Calculated properties

* rutile tin dioxide in P4₂/mnm, Au atom occupying a Sn lattice site, charge state -1, spin S = 1, roughly D2h local symmetry: HSE (remark: the ground state is unsure) net spin on all the Au atoms 1.02 electrons, net spin on all the O atoms 0.95 electrons, net spin on all the Sn atoms 0.03 electrons